DFT results

sodium interstitial near the heterointerface of an amorphous SiO2 film on amorphous InGaZnO4, 1.7 Å into the amorphous SiO2 from interface 2, bonded to 5 O at charge +1 by HISS (remark: one site in one model; shallow levels aren't counted) -> stable charge across the gap of amorphous InGaZnO4 1 e